Simulation summary

Ag3VTe4 (P-43m), Cd substituting for Ag, 1 in 12; DFT (r2SCAN); total spin moment per cell: 1 Bohr magnetons; highest spin magnetic moment among all atomic sites: 1.021 Bohr magnetons
Ag2HgGeS2Se2 (C2, #5), Ga substituting for Hg, 1 in 4; DFT (PBEsol) (remark: doubtful); total spin moment per cell: 0.214 Bohr magnetons; highest spin magnetic moment among all atomic sites: 0.019 Bohr magnetons
SrWO4 (C2/c), Si substituting for W, 1 in 4; MS-B86bl; total spin moment per cell: 2 Bohr magnetons; highest spin magnetic moment among all atomic sites: 0.474 Bohr magnetons
Cs2SnCl4Br2 (I4/mmm), neutral Cl interstitial, 36-atom cell; DFT (r2SCAN); total spin moment per cell: 1 Bohr magnetons; highest spin magnetic moment among all atomic sites: 0.518 Bohr magnetons
Cu2ZrSSeTe (P-1, #2), neutral Se on the Cu site (next to 1 Cu, 2 S, 2 Se and 2 Zr), 24-atom cell; DFT (PBEsol) (remark: doubtful: the moment doesn't fit the electron count, so bands are partly filled on this k-mesh); total spin moment per cell: 0.726 Bohr magnetons; highest spin magnetic moment among all atomic sites: 0.214 Bohr magnetons
chalcopyrite MgSiP2 (I-42d), Sb substituting for Mg, 1 in 16; DFT (PBEsol) (remark: doubtful: the moment doesn't fit the electron count, so bands are partly filled on this k-mesh); total spin moment per cell: 0.750 Bohr magnetons; highest spin magnetic moment among all atomic sites: 0.143 Bohr magnetons
Cd4Zn3SeTe6 (R3m, #160), Bi substituting for Te (site 3 of 6), 1 in 18; SOGGA (remark: doubtful: the moment doesn't fit the electron count, so bands are partly filled on this k-mesh); total spin moment per cell: 0.556 Bohr magnetons; highest spin magnetic moment among all atomic sites: 0.118 Bohr magnetons
K2PbSSe (P-1), As substituting for Se, 1 in 6; DFT (PBEsol) (remark: doubtful: it relaxed to a cell whose proportions differ from the given one's by over 8%); total spin moment per cell: 0.993 Bohr magnetons; highest spin magnetic moment among all atomic sites: 0.276 Bohr magnetons
silicon carbide (P3m1, #156), Co substituting for Si (site 4 of 5), 1 in 20; HSE03; total spin moment per cell: 1 Bohr magnetons; highest spin magnetic moment among all atomic sites: 1.668 Bohr magnetons
hafnium tetraiodide (P-1, #2), neutral interstitial H, 30-atom cell; r2SCAN+D3(BJ); total spin moment per cell: 1 Bohr magnetons; highest spin magnetic moment among all atomic sites: 0.256 Bohr magnetons
powellite (calcium molybdate), Rh substituting for Ca, 1 in 8; DFT (PBEsol); total spin moment per cell: 3 Bohr magnetons; highest spin magnetic moment among all atomic sites: 2.162 Bohr magnetons
Ac2FeN3 (Immm, #71), O substituting for N (next to 2 Fe), 1 in 18; hybrid DFT (HSE06) (remark: doubtful); total spin moment per cell: 0.250 Bohr magnetons; highest spin magnetic moment among all atomic sites: 2.843 Bohr magnetons